Computed values

* amorphous HfO2 with 6.7 OH per nm², reaction O-H* + Hf(MeCp)2Me(OMe) → O-Hf(MeCp)2Me* + MeOH (Hf(MeCp)2Me(OMe) = methoxo(methyl)bis(methylcyclopentadienyl)hafnium) at a full inhibitor layer of aniline (bound by aniline + OH* → C6H6N* + H2O; 4.2 per nm²), less one molecule per cell,, 1.19 nm² cell, gas at 10 Pa: transition-state theory on r²SCAN+rVV10 (remark: not checked against measurements; a surface atom is drawn up, over an unknown barrier; an unconfirmed saddle; one patch of a glass that a learned potential made; with estimated vibrations) Arrhenius activation energy of the reaction from the adsorbed state (250 °C) 2.19 eV, log10 of the prefactor of the reaction from the adsorbed state in s⁻¹ (250 °C) 10.8, log10 of the rate constant of the reaction from the adsorbed state in s⁻¹ (250 °C) -10.2, log10 of the reverse rate constant in s⁻¹ (250 °C) 6.7, log10 of the reaction probability per collision (250 °C) -21.3